Heusler InCu2Dy / phonons alone in r2SCAN, at 300 K / electron λ_mfp (300 K, r2SCAN): 9.6 nm
Al2Tc4Nb3 [I4/mmm] / r2SCAN meta-GGA / net magnetization: 0.0 μB/atom
Rh3Ca2Sb [R-3m], (0001) slab / r2SCAN meta-GGA / vacuum work function: 3.0 eV
ThBaP2 [R-3m] / r2SCAN meta-GGA / bulk modulus B: 67 GPa
Ag2KSbS4 [I222] / r2SCAN meta-GGA / formation enthalpy: -0.5 eV per atom
Na4Cu2O3 [I41/a], temperature: 300 / Boltzmann equation in PET-MAD, on a structure that the potential relaxed and DFT didn't / isotropic average of the lattice thermal conductivity κ_l at 300 K from MLP-based BTE calculations: 1.81 W/(m·K) / largest eigenvalue of the κ_l tensor at 300 K (MLIP + BTE): 1.95 W/(m·K) / lowest directional lattice thermal conductivity at 300 K from the Boltzmann transport equation with a machine-learning interatomic potential: 1.54 W/(m·K) / lattice thermal conductivity anisotropy ratio κ_max/κ_min at 300 K (BTE, machine-learned potential): 1.27 / isotopically pure mean κ_L at 300 K (MLIP, BTE): 1.81 W/(m·K) / MLIP-BTE average phonon linewidth normalized by frequency at 300 K: 3.68 %
YReCo [Imma] / r2SCAN meta-GGA / volume per atom: 17 Å3/atom
Ru3Ti3AsP2 [Pnma] / r2SCAN+rVV10 / shear modulus: 101 GPa / Young's modulus E: 263 GPa